Relaxed structures from a DFT study of these cases:
- the reaction Zr* + en(g) → Zr(en)* (en = ethylenediamine) at the added Zr atom (originally bonded to 6 F) on β-ZrF4(100) with one added ZrF4 unit
- the reaction Zr(en)* + 4 F* → ZrF4(en)(g) (en = ethylenediamine) at the added Zr atom (originally bonded to 6 F) on β-ZrF4(100) with one added ZrF4 unit
- the reaction Zr* + 4 F* → ZrF4(g) at the added Zr atom (originally bonded to 6 F) on β-ZrF4(100) with one added ZrF4 unit
- the reaction Zr* + 4 F* + en(g) → ZrF4(en)(g) (en = ethylenediamine) at the added Zr atom (originally bonded to 6 F) on β-ZrF4(100) with one added ZrF4 unit
- the etch reaction ZrF4(s) + en(g) → ZrF4(en)(g) (en = ethylenediamine) of bulk ZrF4 (C2/c)
- the added Zr atom (originally bonded to 6 F) carrying 1 en (en = ethylenediamine) on β-ZrF4(100) with one added ZrF4 unit

They can include metastable forms and reference structures, such as a clean host or a free molecule. Learned potentials proposed many of the starting structures, and made any amorphous part.

A slab (C2F132H8N2Zr33), relaxed in r2SCAN+rVV10 with the first 54 atoms held:
177
Lattice="12.5928 0 0 3.1541 12.1914 0 0 0 35" pbc="T T F"
F 8.293 0.229 6.013
F 3.203 1.425 6
F 3.574 6.325 6.014
F 11.076 7.521 6
F 10.513 4.226 6.604
F 6.764 6.041 6.618
F 5.794 10.322 6.604
F 14.638 12.137 6.617
F 1.495 4.386 6.896
F 9.369 10.482 6.896
F 5.878 0.895 7.079
F 13.751 6.991 7.079
F 4.005 3.724 7.285
F 11.879 9.819 7.285
Zr 4.113 1.719 7.613
Zr 2.83 5.574 7.57
Zr 11.987 7.815 7.613
Zr 10.704 11.67 7.57
F 10.845 2.102 8.087
F 6.126 8.197 8.088
F 8.74 5.354 8.188
F 4.021 11.45 8.188
F 11.486 5.972 8.32
F 6.767 12.068 8.32
F 4.787 5.819 8.4
F 12.66 11.915 8.4
Zr 11.532 0.152 8.48
Zr 10.416 4.125 8.471
Zr 6.812 6.248 8.48
Zr 5.697 10.221 8.471
F 7.436 0.999 9.049
F 2.662 2.151 9
F 2.717 7.094 9.049
F 10.536 8.247 9.001
F 0.376 1.393 9.327
F 5.309 2.244 9.284
F 8.855 3.015 9.265
F 12.305 3.808 9.312
F 6.688 4.335 9.289
F 8.249 7.488 9.327
F 13.182 8.34 9.285
F 4.135 9.111 9.265
F 7.586 9.904 9.312
F 14.561 10.431 9.289
F 2.225 4.56 9.396
F 10.1 10.656 9.396
F 10.72 0.757 10.428
Zr 7.088 2.545 10.386
Zr 1.327 2.974 10.4
F 10.132 5.055 10.414
F 6.001 6.853 10.428
Zr 2.369 8.641 10.386
Zr 9.201 9.069 10.4
F 5.413 11.15 10.414
F 6.198 0.964 11.442
F 1.83 1.188 11.449
F 11.012 9.465 11.42
F 8.64 1.64 11.486
F 3.098 3.334 11.479
F 5.62 3.492 11.545
F 8.032 4.049 11.46
F 13.386 4.638 11.542
F 14.059 7.06 11.451
F 9.709 7.3 11.458
F 3.922 7.741 11.509
F 3.317 10.142 11.474
F 8.684 10.735 11.545
F 12.288 2.449 11.566
F 7.559 8.554 11.569
F 13.511 9.565 11.562
Zr 9.383 5.392 12.342
Zr 4.666 11.482 12.342
F 12.218 0.088 12.372
Zr 10.607 1.464 12.364
F 10.305 3.489 12.372
F 7.489 6.185 12.351
Zr 5.897 7.559 12.374
F 5.58 9.583 12.402
F 6.668 11.803 12.749
F 12.974 11.78 12.746
F 5.08 5.699 12.767
F 11.389 5.7 12.764
F 2.675 5.157 13.12
F 10.572 11.323 13.102
F 4.604 1.79 13.157
Zr 4.298 3.813 13.153
Zr 13.39 5.982 13.172
F 12.48 7.901 13.238
Zr 12.156 9.919 13.153
Zr 8.678 12.088 13.168
F 10.383 8.975 13.771
F 2.228 7.346 13.92
F 1.515 0.635 13.965
F 6.881 1.288 13.971
F 9.295 1.79 13.966
F 2.656 2.813 14.02
F 13.079 4.017 14.026
F 8.642 4.308 13.997
F 9.359 6.71 13.99
F 4.62 7.904 14.029
F 14.13 9.763 14.042
F 8.277 10.193 14.018
F 11.803 1.853 14.08
F 6.217 3.667 14.054
F 7.116 7.921 14.098
F 3.948 10.415 14.078
F 4.874 0.223 15.147
Zr 0.986 2.293 15.116
Zr 7.821 2.733 15.111
F 4.124 4.579 15.084
F 12.779 6.226 15.108
Zr 8.898 8.455 15.094
Zr 3.068 8.799 15.089
F 12.009 10.643 15.081
F 10.755 7.75 15.9
F 8.184 0.928 16.147
F 9.599 3.129 16.142
F 13.892 8.253 16.104
F 9.78 10.091 16.075
F 0.218 0.653 16.185
F 2.646 1.391 16.231
F 3.511 7.04 16.227
F 6.071 2.318 16.255
F 1.901 3.794 16.253
F 4.817 9.22 16.305
F 7.466 4.378 16.361
F 7.458 9.213 16.392
F 12.16 3.039 16.475
F 8.391 6.922 16.454
F 15.217 10.246 16.533
F 13.344 11.892 16.926
Zr 3.332 5.112 17.019
Zr 4.54 1.175 17.073
F 5.391 5.464 17.106
Zr 12.382 7.237 17.101
Zr 11.231 11.244 17.106
F 11.495 5.387 17.246
F 14.057 5.936 17.282
F 4.05 3.184 17.41
F 12.143 9.427 17.374
F 6.854 11.456 17.372
F 6.259 0.068 17.46
Zr 15.129 11.843 17.827
Zr 10.704 3.479 17.938
Zr 7.284 5.771 17.882
F 6.247 7.58 17.93
Zr 5.999 9.667 17.907
F 4.484 11.279 18.075
F 9.175 4.915 18.18
F 10.663 7.51 18.415
F 11.779 1.559 18.477
F 9.331 2.359 18.636
F 10.007 10.091 18.564
F 13.167 7.602 18.84
F 3.434 5.315 18.893
F 11.775 11.794 18.855
F 4.362 1.17 18.956
F 7.643 9.501 19.143
F 6.701 4.728 19.341
F 8.233 6.975 19.364
F 4.961 9.224 19.432
F 14.599 10.956 19.416
F 11.432 4.129 19.6
Zr 9.492 8.576 19.768
H 12.272 8.969 19.828
H 10.338 5.919 20.523
N 11.586 9.201 20.551
H 11.631 10.212 20.667
H 12.428 6.657 20.787
N 10.362 6.789 21.053
F 8.989 9.154 21.522
C 11.744 7.009 21.557
H 9.718 6.678 21.832
C 11.955 8.49 21.795
H 12.995 8.684 22.07
H 11.931 6.436 22.467
H 11.307 8.854 22.594

A slab (C2F132H8N2Zr33), relaxed in r2SCAN+rVV10 with the first 54 atoms held:
177
Lattice="12.5928 0 0 3.1541 12.1914 0 0 0 35" pbc="T T F"
F 8.293 0.229 6.013
F 3.203 1.425 6
F 3.574 6.325 6.014
F 11.076 7.521 6
F 10.513 4.226 6.604
F 6.764 6.041 6.618
F 5.794 10.322 6.604
F 14.638 12.137 6.617
F 1.495 4.386 6.896
F 9.369 10.482 6.896
F 5.878 0.895 7.079
F 13.751 6.991 7.079
F 4.005 3.724 7.285
F 11.879 9.819 7.285
Zr 4.113 1.719 7.613
Zr 2.83 5.574 7.57
Zr 11.987 7.815 7.613
Zr 10.704 11.67 7.57
F 10.845 2.102 8.087
F 6.126 8.197 8.088
F 8.74 5.354 8.188
F 4.021 11.45 8.188
F 11.486 5.972 8.32
F 6.767 12.068 8.32
F 4.787 5.819 8.4
F 12.66 11.915 8.4
Zr 11.532 0.152 8.48
Zr 10.416 4.125 8.471
Zr 6.812 6.248 8.48
Zr 5.697 10.221 8.471
F 7.436 0.999 9.049
F 2.662 2.151 9
F 2.717 7.094 9.049
F 10.536 8.247 9.001
F 0.376 1.393 9.327
F 5.309 2.244 9.284
F 8.855 3.015 9.265
F 12.305 3.808 9.312
F 6.688 4.335 9.289
F 8.249 7.488 9.327
F 13.182 8.34 9.285
F 4.135 9.111 9.265
F 7.586 9.904 9.312
F 14.561 10.431 9.289
F 2.225 4.56 9.396
F 10.1 10.656 9.396
F 10.72 0.757 10.428
Zr 7.088 2.545 10.386
Zr 1.327 2.974 10.4
F 10.132 5.055 10.414
F 6.001 6.853 10.428
Zr 2.369 8.641 10.386
Zr 9.201 9.069 10.4
F 5.413 11.15 10.414
F 6.194 0.964 11.44
F 1.835 1.19 11.449
F 14.053 7.058 11.445
F 11.015 9.463 11.418
F 8.639 1.637 11.486
F 3.098 3.342 11.478
F 5.62 3.493 11.545
F 8.033 4.047 11.461
F 13.389 4.637 11.543
F 9.709 7.3 11.459
F 3.92 7.74 11.509
F 3.318 10.143 11.474
F 12.29 2.448 11.568
F 7.559 8.553 11.565
F 13.513 9.563 11.568
F 8.682 10.731 11.55
Zr 9.383 5.391 12.342
F 7.488 6.182 12.348
Zr 4.667 11.483 12.342
F 12.219 0.089 12.368
Zr 10.607 1.463 12.364
F 10.306 3.487 12.369
Zr 5.898 7.559 12.373
F 5.581 9.584 12.399
F 5.078 5.7 12.771
F 11.387 5.698 12.769
F 6.669 11.801 12.755
F 12.978 11.779 12.755
F 2.674 5.162 13.136
F 10.575 11.331 13.087
F 4.602 1.792 13.157
Zr 4.298 3.813 13.153
Zr 13.389 5.984 13.169
F 12.469 7.9 13.241
Zr 12.151 9.92 13.153
Zr 8.68 12.092 13.168
F 10.373 8.984 13.768
F 2.224 7.368 13.895
F 1.511 0.633 13.966
F 6.88 1.291 13.97
F 9.293 1.792 13.966
F 2.646 2.813 14.008
F 6.222 3.667 14.05
F 13.069 4.013 14.023
F 8.65 4.308 13.999
F 9.356 6.709 13.99
F 4.625 7.907 14.029
F 8.293 10.209 14.039
F 11.8 1.846 14.084
F 7.122 7.926 14.085
F 14.11 9.769 14.058
F 3.943 10.412 14.074
F 4.88 0.234 15.15
Zr 0.984 2.297 15.115
Zr 7.821 2.735 15.111
F 4.13 4.553 15.09
F 12.81 6.22 15.109
Zr 8.901 8.453 15.097
Zr 3.065 8.797 15.082
F 11.969 10.637 15.087
F 10.779 7.739 15.87
F 8.173 0.927 16.146
F 9.597 3.117 16.149
F 13.907 8.246 16.122
F 0.234 0.658 16.195
F 2.656 1.403 16.224
F 1.9 3.8 16.249
F 3.51 7.018 16.194
F 9.77 10.037 16.154
F 6.073 2.328 16.265
F 4.79 9.201 16.325
F 7.476 4.388 16.352
F 7.417 9.213 16.352
F 12.159 3.037 16.482
F 8.397 6.939 16.464
F 15.211 10.257 16.507
F 13.352 11.898 16.87
Zr 3.338 5.111 17.019
Zr 4.543 1.178 17.074
F 5.4 5.461 17.09
Zr 12.382 7.235 17.1
Zr 11.24 11.248 17.115
F 11.496 5.387 17.237
F 14.069 5.938 17.3
F 4.045 3.185 17.431
F 12.163 9.431 17.389
F 6.839 11.464 17.358
F 6.256 0.055 17.457
Zr 15.113 11.841 17.813
Zr 10.698 3.49 17.943
Zr 7.284 5.777 17.878
F 6.234 7.581 17.931
Zr 6.003 9.672 17.897
F 4.464 11.257 18.074
F 9.181 4.938 18.162
F 10.62 7.533 18.37
F 11.748 1.55 18.479
F 9.315 2.4 18.665
F 10.09 10.14 18.664
F 11.837 11.857 18.823
F 3.482 5.354 18.886
F 13.088 7.539 18.873
F 4.369 1.158 18.958
F 7.703 9.505 19.06
F 6.721 4.72 19.336
F 8.219 6.983 19.364
F 14.572 10.908 19.373
F 5.063 9.267 19.494
F 11.439 4.141 19.599
Zr 9.5 8.57 19.766
H 12.253 9.28 19.858
H 10.893 6.157 20.474
N 11.605 9.154 20.634
H 11.476 10.076 21.043
N 10.339 6.788 21.056
H 12.956 7.628 21.073
H 9.564 6.228 21.4
F 8.955 9.159 21.504
C 12.214 8.213 21.614
C 11.15 7.298 22.185
H 12.725 8.753 22.411
H 11.616 6.485 22.747
H 10.476 7.841 22.847

A slab (C2F132H8N2Zr33), relaxed in r2SCAN+rVV10 with the first 54 atoms held:
177
Lattice="12.5928 0 0 3.1541 12.1914 0 0 0 35" pbc="T T F"
F 8.293 0.229 6.013
F 3.203 1.425 6
F 3.574 6.325 6.014
F 11.076 7.521 6
F 10.513 4.226 6.604
F 6.764 6.041 6.618
F 5.794 10.322 6.604
F 14.638 12.137 6.617
F 1.495 4.386 6.896
F 9.369 10.482 6.896
F 5.878 0.895 7.079
F 13.751 6.991 7.079
F 4.005 3.724 7.285
F 11.879 9.819 7.285
Zr 4.113 1.719 7.613
Zr 2.83 5.574 7.57
Zr 11.987 7.815 7.613
Zr 10.704 11.67 7.57
F 10.845 2.102 8.087
F 6.126 8.197 8.088
F 8.74 5.354 8.188
F 4.021 11.45 8.188
F 11.486 5.972 8.32
F 6.767 12.068 8.32
F 4.787 5.819 8.4
F 12.66 11.915 8.4
Zr 11.532 0.152 8.48
Zr 10.416 4.125 8.471
Zr 6.812 6.248 8.48
Zr 5.697 10.221 8.471
F 7.436 0.999 9.049
F 2.662 2.151 9
F 2.717 7.094 9.049
F 10.536 8.247 9.001
F 0.376 1.393 9.327
F 5.309 2.244 9.284
F 8.855 3.015 9.265
F 12.305 3.808 9.312
F 6.688 4.335 9.289
F 8.249 7.488 9.327
F 13.182 8.34 9.285
F 4.135 9.111 9.265
F 7.586 9.904 9.312
F 14.561 10.431 9.289
F 2.225 4.56 9.396
F 10.1 10.656 9.396
F 10.72 0.757 10.428
Zr 7.088 2.545 10.386
Zr 1.327 2.974 10.4
F 10.132 5.055 10.414
F 6.001 6.853 10.428
Zr 2.369 8.641 10.386
Zr 9.201 9.069 10.4
F 5.413 11.15 10.414
F 1.825 1.188 11.446
F 8.03 4.062 11.445
F 11.012 9.467 11.415
F 6.211 0.961 11.455
F 8.642 1.651 11.482
F 3.101 3.322 11.474
F 14.074 7.068 11.477
F 9.709 7.299 11.464
F 3.926 7.739 11.499
F 13.507 9.575 11.546
F 3.314 10.145 11.474
F 8.686 10.74 11.543
F 12.282 2.452 11.559
F 5.625 3.481 11.556
F 13.38 4.635 11.552
F 7.563 8.556 11.574
Zr 9.382 5.387 12.336
Zr 4.663 11.486 12.347
F 12.212 0.091 12.38
Zr 10.611 1.467 12.365
F 10.303 3.495 12.383
F 7.494 6.196 12.359
Zr 5.891 7.557 12.374
F 5.576 9.579 12.396
F 12.97 11.781 12.732
F 5.092 5.688 12.763
F 11.385 5.711 12.773
F 6.667 11.789 12.752
F 2.68 5.164 13.078
Zr 12.174 9.92 13.141
F 10.567 11.302 13.125
F 4.592 1.781 13.151
Zr 4.284 3.808 13.154
Zr 13.39 5.975 13.196
F 12.51 7.904 13.239
Zr 8.674 12.085 13.169
F 10.411 8.928 13.746
F 9.274 1.78 13.95
F 1.511 0.655 13.959
F 6.864 1.258 14.012
F 2.653 2.834 14.048
F 8.594 4.302 13.973
F 9.35 6.685 14.006
F 2.217 7.293 14.023
F 4.587 7.89 14.004
F 14.17 9.743 14.015
F 8.295 10.176 14.007
F 11.795 1.88 14.077
F 6.186 3.641 14.085
F 13.084 4.04 14.068
F 7.109 7.942 14.113
F 3.959 10.427 14.071
F 4.806 0.204 15.14
Zr 7.825 2.725 15.116
F 4.104 4.644 15.07
F 12.734 6.256 15.133
Zr 8.934 8.448 15.054
Zr 3.077 8.819 15.109
F 12.068 10.615 15.063
Zr 0.963 2.279 15.168
F 10.698 7.689 15.938
F 9.858 10.075 16.007
F 9.639 3.183 16.051
F 4.987 9.228 16.144
F 0.176 0.618 16.167
F 8.236 0.94 16.167
F 2.637 1.418 16.224
F 13.894 8.314 16.15
F 6.077 2.297 16.265
F 1.907 3.811 16.276
F 3.553 7.115 16.3
F 7.473 4.348 16.392
F 8.243 6.99 16.445
F 7.561 9.317 16.416
F 12.173 3.018 16.538
F 2.802 10.266 16.577
Zr 3.343 5.134 17.002
F 5.419 5.504 17.049
F 13.345 11.743 17.032
Zr 4.529 1.185 17.057
Zr 12.377 7.228 17.116
Zr 11.274 11.245 17.104
F 6.211 0 17.345
F 11.554 5.355 17.323
F 14.094 5.977 17.262
F 4.074 3.202 17.404
F 12.077 9.382 17.409
F 6.613 11.507 17.388
Zr 6.091 9.617 17.789
Zr 10.602 3.461 17.933
Zr 7.275 5.758 17.889
Zr 15.246 11.838 17.972
F 9.19 5.068 18.103
F 6.118 7.603 18.087
F 11.302 1.519 18.392
F 10.643 7.488 18.448
F 8.987 2.596 18.496
F 9.886 10.047 18.519
F 4.39 10.14 18.598
F 1.072 0.49 18.673
F 4.458 1.137 18.939
F 3.511 5.373 18.869
F 13.151 7.566 18.865
F 11.62 11.804 18.894
F 7.491 9.507 19.252
F 6.684 4.736 19.354
F 8.18 7.01 19.37
F 14.475 10.941 19.466
F 11.229 4.072 19.653
Zr 9.477 8.573 19.779
H 12.253 8.981 19.806
N 11.567 9.224 20.526
H 10.343 5.929 20.554
H 11.614 10.238 20.622
H 12.422 6.685 20.809
N 10.356 6.806 21.076
F 8.972 9.17 21.527
C 11.737 7.049 21.573
C 11.942 8.536 21.781
H 9.718 6.692 21.86
H 12.981 8.74 22.048
H 11.929 6.497 22.495
H 11.296 8.913 22.575

A slab (C2F132H8N2Zr33), relaxed in r2SCAN+rVV10 with the first 54 atoms held:
177
Lattice="12.5928 0 0 3.1541 12.1914 0 0 0 35" pbc="T T F"
F 8.293 0.229 6.013
F 3.203 1.425 6
F 3.574 6.325 6.014
F 11.076 7.521 6
F 10.513 4.226 6.604
F 6.764 6.041 6.618
F 5.794 10.322 6.604
F 14.638 12.137 6.617
F 1.495 4.386 6.896
F 9.369 10.482 6.896
F 5.878 0.895 7.079
F 13.751 6.991 7.079
F 4.005 3.724 7.285
F 11.879 9.819 7.285
Zr 4.113 1.719 7.613
Zr 2.83 5.574 7.57
Zr 11.987 7.815 7.613
Zr 10.704 11.67 7.57
F 10.845 2.102 8.087
F 6.126 8.197 8.088
F 8.74 5.354 8.188
F 4.021 11.45 8.188
F 11.486 5.972 8.32
F 6.767 12.068 8.32
F 4.787 5.819 8.4
F 12.66 11.915 8.4
Zr 11.532 0.152 8.48
Zr 10.416 4.125 8.471
Zr 6.812 6.248 8.48
Zr 5.697 10.221 8.471
F 7.436 0.999 9.049
F 2.662 2.151 9
F 2.717 7.094 9.049
F 10.536 8.247 9.001
F 0.376 1.393 9.327
F 5.309 2.244 9.284
F 8.855 3.015 9.265
F 12.305 3.808 9.312
F 6.688 4.335 9.289
F 8.249 7.488 9.327
F 13.182 8.34 9.285
F 4.135 9.111 9.265
F 7.586 9.904 9.312
F 14.561 10.431 9.289
F 2.225 4.56 9.396
F 10.1 10.656 9.396
F 10.72 0.757 10.428
Zr 7.088 2.545 10.386
Zr 1.327 2.974 10.4
F 10.132 5.055 10.414
F 6.001 6.853 10.428
Zr 2.369 8.641 10.386
Zr 9.201 9.069 10.4
F 5.413 11.15 10.414
F 6.205 0.954 11.438
F 1.821 1.187 11.442
F 14.065 7.053 11.442
F 8.64 1.642 11.489
F 3.089 3.324 11.501
F 8.032 4.051 11.468
F 13.382 4.645 11.525
F 9.704 7.293 11.453
F 3.914 7.737 11.503
F 10.989 9.46 11.456
F 3.309 10.148 11.473
F 8.689 10.744 11.536
F 12.28 2.455 11.562
F 5.63 3.482 11.565
F 7.558 8.558 11.56
F 13.498 9.56 11.55
Zr 4.663 11.491 12.344
F 12.208 0.091 12.385
Zr 10.602 1.463 12.372
F 10.296 3.489 12.39
Zr 9.382 5.386 12.356
F 7.492 6.188 12.365
Zr 5.892 7.559 12.358
F 5.568 9.582 12.386
F 6.663 11.802 12.75
F 12.959 11.775 12.747
F 5.087 5.694 12.758
F 11.396 5.696 12.757
F 4.594 1.789 13.143
F 2.685 5.152 13.101
Zr 13.403 5.974 13.145
Zr 4.308 3.816 13.183
F 12.503 7.89 13.225
Zr 12.163 9.91 13.161
F 10.56 11.293 13.161
Zr 8.678 12.093 13.161
F 2.231 7.314 13.94
F 10.443 8.925 13.868
F 1.51 0.674 13.957
F 6.872 1.302 13.956
F 9.29 1.775 13.984
F 13.096 4.026 14.01
F 8.644 4.298 14.049
F 9.387 6.727 13.969
F 4.607 7.892 14.006
F 14.157 9.744 14.011
F 8.258 10.168 13.97
F 11.8 1.884 14.074
F 2.688 2.836 14.092
F 6.207 3.666 14.112
F 7.082 7.955 14.067
F 3.953 10.433 14.063
F 4.848 0.222 15.127
Zr 0.972 2.32 15.14
F 4.134 4.636 15.102
F 12.753 6.226 15.093
Zr 8.839 8.459 15.085
Zr 3.09 8.799 15.072
F 12.061 10.578 15.101
Zr 7.821 2.706 15.162
F 9.745 10.165 15.952
F 8.105 0.817 16.136
F 13.927 8.238 16.091
F 12.753 0.658 16.155
F 9.581 2.987 16.224
F 8.174 6.806 16.177
F 10.566 7.745 16.175
F 4.844 9.263 16.21
F 2.578 1.44 16.27
F 6.056 2.247 16.276
F 1.877 3.914 16.262
F 3.542 7.056 16.26
F 12.164 3.07 16.478
F 7.475 4.272 16.509
F 7.496 9.195 16.457
F 15.224 10.245 16.515
Zr 12.384 7.218 17.013
F 13.266 11.829 17.007
Zr 4.499 1.138 17.061
Zr 3.362 5.13 17.063
F 11.401 5.425 17.127
Zr 11.173 11.136 17.094
F 5.419 5.429 17.199
F 6.746 11.463 17.219
F 4.036 3.161 17.399
F 14.077 6.083 17.449
F 12.228 9.368 17.363
F 9.326 12.151 17.511
Zr 15.098 11.84 17.817
Zr 7.357 5.878 17.889
F 6.185 7.616 17.928
Zr 5.928 9.679 17.901
Zr 10.724 3.539 17.988
F 4.462 11.343 18.097
F 9.213 4.989 18.21
F 11.715 1.534 18.432
F 10.035 9.747 18.403
F 8.501 7.411 18.78
F 9.381 2.501 18.862
F 3.436 5.25 18.938
F 12.14 7.337 18.893
F 11.562 11.774 18.867
F 4.32 1.084 18.956
F 4.689 9.165 19.247
F 7.436 9.778 19.229
F 11.834 4.052 19.429
F 14.535 10.957 19.401
F 6.822 5.185 19.556
H 9.758 11.742 19.977
Zr 9.27 8.877 20.15
H 12.063 9.444 20.186
N 9.35 11.182 20.724
F 10.062 7.266 20.834
H 8.403 11.521 20.865
N 11.407 9.489 20.963
H 12.089 11.474 21.033
H 11.643 8.704 21.561
F 8.14 8.99 21.69
C 11.539 10.79 21.674
C 10.151 11.337 21.955
H 7.057 0.188 22.279
H 12.099 10.668 22.602
H 9.655 10.762 22.74

A molecule (C2F4H8N2Zr), relaxed in r2SCAN+rVV10:
17
C2F4H8N2Zr
Zr -0.489 -0.903 1.533
F -1.932 -1.202 0.231
F -0.031 -2.741 1.899
F -1.526 -0.132 2.965
F 1.246 -0.065 1.92
N 0.701 -1.109 -0.573
C 0.971 0.218 -1.156
C -0.273 1.078 -1.043
N -0.635 1.226 0.378
H 1.565 -1.622 -0.434
H 0.107 -1.658 -1.186
H 1.288 0.158 -2.202
H 1.784 0.663 -0.579
H -1.111 0.584 -1.539
H -0.105 2.041 -1.535
H 0.008 1.855 0.85
H -1.569 1.609 0.471
